First-principles data

| Crystal | Space group | Functional | Minimum direct band gap (evGW0) [eV] |
|---|---|---|---|
| BaP10 | No. 36 | evGW0 from r2SCAN | 2.21 |
| Ca4HfP2Se3 | No. 166 | evGW0 from r2SCAN | 1.90 |